Computed values

## Ge(111):H (1 ML H on the top Ge atoms) after adsorption of 2.4 O per nm², removal of one surface atom as GeO(g), periodic surface cell, 1.25 nm² in area
rev-vdW-DF2//r²SCAN+rVV10 results
remark: not checked against measurements; an upper bound
removal energy (at the easiest site found, with any ligands taken from the surface): 3.35 eV